DFT results

r2SCAN meta-GGA predicts that Pt23IrCo8 [No. 123] has an elastic shear modulus of 96 GPa and a Young's modulus E of 255 GPa. r2SCAN meta-GGA gives Sc7As3S6 [P-31m] an elastic shear modulus of 47 GPa and a Young's modulus E of 115 GPa. r2SCAN meta-GGA gives NiGe2 [Cmcm] an elastic shear modulus of 15 GPa and a Young's modulus E of 43 GPa. r2SCAN meta-GGA gives Mg2Cu2Li2PH4Cl9 [No. 1] an elastic shear modulus of 6 GPa and a Young's modulus E of 15 GPa. r2SCAN meta-GGA gives Co4ZnAl3 [Im-3m] an elastic shear modulus of 131 GPa and a Young's modulus E of 322 GPa. r²SCAN+rVV10 predicts that Co2As2TeSe [No. 4] has an elastic shear modulus of 100 GPa and a Young's modulus E of 237 GPa. r²SCAN+rVV10 predicts that SnRa3O [No. 221] has an elastic shear modulus of 26 GPa and a Young's modulus E of 63 GPa. r2SCAN meta-GGA gives NiKP [No. 129] an elastic shear modulus of 9 GPa and a Young's modulus E of 22 GPa. r2SCAN meta-GGA gives TaZr7Hf4N12 [No. 12] an elastic shear modulus of 161 GPa and a Young's modulus E of 405 GPa. r2SCAN meta-GGA gives V3NiO [Cmcm] an elastic shear modulus of 66 GPa and a Young's modulus E of 175 GPa. r2SCAN meta-GGA predicts that Fe15Co12Cu2Ga3 [P-4m2] has an elastic shear modulus of 96 GPa and a Young's modulus E of 244 GPa. r²SCAN+rVV10 gives Mg2SeS [P-6m2] an elastic shear modulus of 43 GPa and a Young's modulus E of 108 GPa. r²SCAN+rVV10 gives TbMgRhIn3 [Pmma] an elastic shear modulus of 41 GPa and a Young's modulus E of 106 GPa. r2SCAN meta-GGA gives Ag3F2 [No. 194] an elastic shear modulus of 18 GPa and a Young's modulus E of 52 GPa. r2SCAN meta-GGA predicts that K3Bi7O9Se3 [P63] has an elastic shear modulus of 9 GPa and a Young's modulus E of 25 GPa. r2SCAN meta-GGA gives NiPd4Cu [P-3m1] an elastic shear modulus of 67 GPa and a Young's modulus E of 178 GPa. r²SCAN+rVV10 gives GaBeAgTe3 [No. 8] an elastic shear modulus of 23 GPa and a Young's modulus E of 60 GPa. r2SCAN meta-GGA gives LiCo4P12 [Im-3] an elastic shear modulus of 117 GPa and a Young's modulus E of 280 GPa. r2SCAN meta-GGA predicts that Sc3Se4 [No. 139] has an elastic shear modulus of 50 GPa and a Young's modulus E of 122 GPa. r²SCAN+rVV10 predicts that Hf2Si2TeSe [P4mm] has an elastic shear modulus of 56 GPa and a Young's modulus E of 130 GPa. r2SCAN meta-GGA gives NiCo2Ge3 [No. 62] an elastic shear modulus of 84 GPa and a Young's modulus E of 212 GPa. r²SCAN+U gives Co2Y2SrSi3O12 [No. 142] an elastic shear modulus of 78 GPa and a Young's modulus E of 201 GPa. r2SCAN meta-GGA predicts that C49 HfSi2 [No. 63] has an elastic shear modulus of 102 GPa and a Young's modulus E of 244 GPa. r2SCAN meta-GGA gives Cu14Ni15TiH16 [No. 75] an elastic shear modulus of 67 GPa and a Young's modulus E of 179 GPa. r2SCAN meta-GGA gives Ru2Mg3 [No. 127] an elastic shear modulus of 43 GPa and a Young's modulus E of 112 GPa. r2SCAN meta-GGA gives Al13Ti7 [No. 123] an elastic shear modulus of 81 GPa and a Young's modulus E of 197 GPa. r2SCAN meta-GGA gives GaZn8Ag12Pd12Sr12 [No. 221] an elastic shear modulus of 27 GPa and a Young's modulus E of 70 GPa. r2SCAN meta-GGA gives Os6Ti2Sc6SrBaSb2 [No. 99] an elastic shear modulus of 46 GPa and a Young's modulus E of 114 GPa. r2SCAN meta-GGA gives Ga3Mo6N4 [P-6m2] an elastic shear modulus of 127 GPa and a Young's modulus E of 325 GPa. r2SCAN meta-GGA gives W6BaN9 [No. 189] an elastic shear modulus of 92 GPa and a Young's modulus E of 235 GPa. r²SCAN+rVV10 predicts that Cs4Zr5O12 [P-3m1] has an elastic shear modulus of 40 GPa and a Young's modulus E of 103 GPa. r²SCAN+rVV10 gives In3Bi2O4F7 [No. 13] an elastic shear modulus of 37 GPa and a Young's modulus E of 99 GPa.